Calculated properties

[HSE06 on r2SCAN geometries] amorphous InGaZnO_x (In/Ga/Zn molar ratio 1/1/2), O atom (bonded to 1 In and 2 Ga; 2.95 Å from the defect) at two interstitial H from a split H2 (charge 0; as one H on metal and a hydroxyl; the metals nearest to either H are Zn at 1.6 Å, Zn at 2.5 Å, In at 2.6 Å, In at 2.6 Å and In at 2.8 Å) (remark: such values missed their lab check; a learned potential made the glass): ¹⁷O quadrupolar coupling constant C_Q = 4.77 MHz
[HSE06 on r2SCAN geometries] amorphous InGaZnO_x (In/Ga/Zn molar ratio 3/2/1), O atom (bonded to 1 In and 2 Ga; 3.82 Å from the defect) at interstitial H (charge -1; as a hydroxyl; nearest metals Zn at 2.4 Å, Ga at 2.4 Å, Ga at 2.5 Å, Ga at 2.7 Å and In at 2.9 Å) (remark: such values missed their lab check; a learned potential made the glass; metals trap two of the electrons, and in HSE06 such forms are almost never as stable as charge +1; includes a lasting rearrangement of the glass): ¹⁷O quadrupolar coupling constant C_Q = 5.69 MHz
[r2SCAN+rVV10] AlN(0001) with every outermost Al singly capped (NH₂:NH₃ = 3:1), after adsorptive uptake of 6.0 HCl nm⁻², periodic surface cell, 1.00 nm² in area (remark: from a provisional projection; the polar slab has an unscreened field): Cl-Al ICOHP (avg.), added Cl attached to 1 Al = -6.34 eV, ICOBI bond index of the Cl–Al bonds, averaged over added Cl with Al coordination number 1 = 0.70
[r2SCAN+rVV10 on rev-vdW-DF2 geometries] pristine (100) face of ZrN, ordered monolayer of the phosphonic acid C18H39O3P (R-PO(OH)2 → RPO3H* + ½ H2, R = octadecyl), 3.18 molecules/nm², 1 per cell (remark: not checked against measurements): average reaction energy per adsorbate (uncoated surface and gas as reference, negative = favourable) = -5.51 eV, Φ_bare = 2.28 eV
[r2SCAN with HSE06 band edges] rhombohedral BaTiO₃, substitutional Y on the Ba site (remark: a further charge may be stable; this method missed its lab check): highest thermodynamically stable charge state = 1 e, minimum stable charge q_min = 0.00 e
[r2SCAN meta-GGA] alpha-Al₂O₃, substitutional vanadium on the Al site, in the q = +2 charge state: distance between V and its 3 nearest O neighbours = 1.78 angstrom, radial force constant kr between V and each of its 3 nearest O neighbours = 15.6 eV/Å², interatomic distance r between V and its 4th–6th closest O atoms = 1.98 angstrom, V–O stretching force constant for the 4th to 6th nearest O atoms = 3.2 eV/Å²
[LAK on r2SCAN geometries] amorphous InGaZnO_x (In/Ga/Zn molar ratio 3/1/2), O atom (bonded to 1 In, 1 Ga and 2 Zn; 2.90 Å from the defect) at an O vacancy holding one H (charge -1; as H on metal; the missing O was bonded to 3 In; nearest metals In at 1.9 Å, In at 2.2 Å, In at 2.2 Å, Zn at 3.5 Å and Zn at 3.5 Å) (remark: such values missed their lab check; a learned potential made the glass; it may ionize in a larger cell; metals trap two of the electrons, and in HSE06 such forms are almost never as stable as charge +1; includes a lasting rearrangement of the glass; the sign means little, as η is near 1): ¹⁷O quadrupolar coupling constant C_Q = 2.88 MHz
[r2SCAN meta-GGA] HfC (space group Fm3̄m, No. 225), (001)[110] shear loading, all other σij = 0: lowest phonon frequency at 24.5% shear strain (small-supercell wavevectors, translational modes excluded, negative if imaginary) = 1.50 THz
[r2SCAN+rVV10] free-standing (100) slab of monoclinic (P21/c) HfO₂ with 6 cation layers, with 1 × (3 O → 2 N) substitution on each surface per 27 Å² cell (remark: not checked against measurements): effective coordination number in cation layer 1 from the surface, averaged over both faces = 4.6, effective coordination number in cation layer 2 from the surface, averaged over both faces = 6.6, effective coordination number in cation layer 3 from the surface, averaged over both faces = 6.8
[r2SCAN meta-GGA] amorphous InZnO_x (In/Zn = 2/1), In atom (neighbours O at 2.14, 2.14, 2.21, 2.23, 2.26 and 2.29 Å; nearest metal Zn at 3.02 Å; 4.92 Å from the defect) at an O vacancy with one H 3.3 Å away (charge 0; as H on metal; the missing O was bonded to 1 In and 2 Zn; the metals nearest to the vacant site are In at 2.0 Å, In at 2.0 Å, In at 2.6 Å, In at 2.7 Å and In at 3.8 Å) (remark: not checked against measurements; a learned potential made the glass; it may ionize in a larger cell; this method's Ga and In couplings were 30 to 70% too small in two measured radicals; the isotropic part lacks core polarization; this form is never the stable one in HSE06): isotropic hyperfine parameter a for In-115 = 97.0 MHz, principal ¹¹⁵In hyperfine coupling constant of least magnitude = 94.0 MHz, intermediate-magnitude principal value of the ¹¹⁵In hyperfine tensor = 94.0 MHz, largest-magnitude eigenvalue of the In-115 hyperfine matrix = 103 MHz
[HISS] an N dangling bond (backed by two Si) near the interface of Si3N4 on the polar faces of Al0.25Ga0.75N, 2.6 Å into the amorphous Si3N4 from interface 2, the N face, (000-1), of Al0.25Ga0.75N against Si3N4 (remark: one site in one model; shallow levels aren't counted): stable charge state q at EF = EV (Al₀.₂₅Ga₀.₇₅N) = 1 e, stable charge state for the Fermi level at the Al₀.₂₅Ga₀.₇₅N conduction band minimum = -1 e
[r2SCAN+rVV10//rev-vdW-DF2] SiH₃SiH₂SiH₂* on Si-terminated tetragonal WSi₂(112) precovered with 14.5 Si*/nm², slab area 1.24 × 10⁻¹⁴ cm² per cell (remark: the same calculation in rev-vdW-DF2 missed its lab check on clean surfaces; an adsorbed state may be short-lived; the search may have missed a lower arrangement of the layer): formation energy relative to SiH₄(g) and H₂(g) = -1.20 eV, adsorption energy difference from the bare surface (positive if weaker) = -0.10 eV
[RPBE] Ge (space group Fd3̄m, No. 227), ordered substitutional alloy with Si occupying 1/16 of the Ge sites, R3m Ge₁₅Si cell, zero net charge, [111] tensile loading, transverse and shear stresses relaxed: true stress σ at a tensile strain of 1% = 1.20 GPa, true stress σ at a tensile strain of 2.5% = 2.91 GPa, true stress σ at a tensile strain of 5% = 5.36 GPa, true stress σ at a tensile strain of 7.5% = 7.46 GPa, true stress σ at a tensile strain of 10% = 9.28 GPa, true stress σ at a tensile strain of 12.5% = 10.5 GPa
[harmonic transition-state theory on rev-vdW-DF2] *AlI₃ + *NiCl₂ → *AlClI₃ + *NiCl on Al-terminated NiAl(100) (remark: this method missed its lab check on barriers; close to its periodic image, so may depend on the cell's size; further bonds break past the saddle): log10 of the forward rate constant in site⁻¹ s⁻¹ at 200 °C and unit coverages = 7.0, log10 of the forward rate constant in site⁻¹ s⁻¹ at 300 °C and unit coverages = 7.9, log10 of the forward rate constant in site⁻¹ s⁻¹ at 400 °C and unit coverages = 8.5
[TASK on r2SCAN+rVV10 geometries] tetragonal (P4mm) BaTiO₃(001) sandwiched between short-circuited Pt(001) electrodes, 17 cation planes, TiO₂-terminated, fcc Pt strained to the film, abrupt single-domain model, Al in place of all the outermost cations at the top interface, polarized toward the top interface (remark: not checked against measurements; carriers spilled into the film in r2SCAN+rVV10, so barriers and fields reflect a pinned band edge, not the interface; carriers spilled into the film in r2SCAN+rVV10, so barriers and fields reflect a pinned band edge, not the interface in the reference capacitor): change in electron barrier height at the top interface relative to the stoichiometric interface = 0.07 eV
[HSE06 hybrid DFT] C_Hf defect near the interface between amorphous HfO₂ and the amorphous SiO₂ beneath it, at a depth of 0.1 Å in amorphous SiO₂ from interface 2, 7-fold coordinated by O (remark: one site in one model): net spin polarization N↑ − N↓ in charge state +1 = 1 Bohr magnetons, nearest-neighbor distance of the C atom, to O, charge state +1 = 1.189 angstrom, partial charge of the carbon atom from intrinsic atomic orbitals, charge state +1 = 0.73 e, largest atomic Hirshfeld spin population, on O, charge state +1 = 0.66 Bohr magnetons
[r2SCAN on HSE06 geometries] bixbyite In₂O₃ (space group Ia3̄, No. 206), substitutional Ir on the In site, charge +3, spin 3/2, on the In site with 6 O at a mean 2.18 Å, about S6 symmetry, nucleus: In with 6 O at 2.12 to 2.26 Å, 6.12 Å from the atom with the most spin, mean of 6 alike (remark: the isotropic part lacks core polarization): indium-115 isotropic HFC constant = -2.51 MHz, axial hyperfine parameter b for indium-115 (with A∥ = a + 2b) = 0.13 MHz
[B3LYP-D4/C-PCM] aqueous cleavage of the Si-H bond of SiH-H on an edge of a ten-atom cage cut from silicon and capped with H, as on a (100) face (a cluster model of silicon) by water (helped by H3PO4), 3 additional explicit water molecules, 1 M etchant, direct pathway without adduct formation (remark: this method missed its lab check): ΔG at 25 °C from the lower to the upper of the two points defining the ωB97M-V barrier = 142.5 kJ mol⁻¹
[DD-r2SCAN] HfZrO₄ (space group Pc, No. 7), N interstitial, total magnetic moment 0 μB for q = +3 and 1 μB for q = +2, metastable configuration at q = +3: (+3/+2) charge transition level above the VBM = 1.34 eV, (+3/+2) charge transition level below the CBM = 4.99 eV
[PW6B95-D3(BJ)//ωB97X-D3(BJ)] the gas-phase oxidative addition IrH(PF3)3 + CH4 → IrH2(CH3)(PF3)3 (remark: the same calculation in ωB97M-V missed its lab check on transition metals' reaction enthalpies): heat of reaction ΔH at 298 K = -12.5 kJ mol⁻¹
[optB88-vdW//rev-vdW-DF2] dissociation of adsorbed SiBrI₃ into adsorbed SiBrI₂ and I on Mo/Si-terminated tetragonal MoSi₂(110) (remark: not checked against measurements): ΔrE for separately adsorbed species = -0.78 eV
[DFT (PBEsol)] Ir (space group Fm3̄m, No. 225), Ru randomly substituted for Ir, 12.0 for every 100 atomic sites of the perfect crystal: typical Ru–Ru nearest-neighbor distance = 2.68 angstrom, typical shortest Ru–Ir distance for each Ru atom = 2.68 angstrom, typical Ir–Ir nearest-neighbor distance = 2.69 angstrom
[LAK on r2SCAN geometries] amorphous Ga-Zn oxide (Ga:Zn = 5:1), O atom (of a hydroxyl; neighbours Ga at 1.89 Å (which has 4 O), Ga at 1.92 Å (4 O); H at 0.972 Å; 0.97 Å from the defect) at interstitial H (charge +1; as a hydroxyl; nearest metals Ga at 2.4 Å, Ga at 2.5 Å, Ga at 2.9 Å, Ga at 3.1 Å and Zn at 3.3 Å) (remark: such values missed their lab check; a learned potential made the glass): ¹⁷O quadrupolar coupling constant C_Q = 6.98 MHz, EFG asymmetry parameter η = 0.85
[G0W0@ωB97X-D3(BJ)//ωB97X-D3(BJ)] gaseous ZnEt2(NCMe), name: (acetonitrile)diethylzinc: BE of occupied level 1 (levels counted from the highest, degeneracies grouped) = 8.0 eV